Q: What does DFT-r2SCAN give for Cs2MoOCl5 (I4mm)?
A: The formation energy from the elements is -1.88 eV per atom.

Q: What does PET-MAD-S 1.6 (machine-learned potential) give for cubic Cl6K2Sn?
A: The formation energy from the elements is -1.73 eV per atom.
As measured, it has a formation enthalpy of -1518 kJ/mol (single crystal, 298 K).

Q: What does DFT-r2SCAN give for Al2Ga3P4Sb (R3m)?
A: The formation energy from the elements is -0.50 eV per atom.

Task: estimate the r²SCAN+rVV10 result for Pd2Se6W (C2/m).
Answer: formation energy from the elements -0.25 eV per atom

Task: estimate the DFT-PBEsol result for Al4Cu2NbTa (C2).
Answer: formation energy from the elements -0.14 eV per atom

Q: What does DFT-PBEsol give for Al4As3Sb (I212121)?
A: The formation energy from the elements is -0.33 eV per atom.

Task: estimate the DFT-HSE06 result for AlOSc3 (Pm-3m) (remark: doubtful: it includes the strain energy of another functional's geometry).
Answer: formation energy from the elements -1.50 eV per atom

Q: What does HSE06+D3(BJ) give for C12H32N2Se9 (C2)?
A: The formation energy from the elements is -0.08 eV per atom.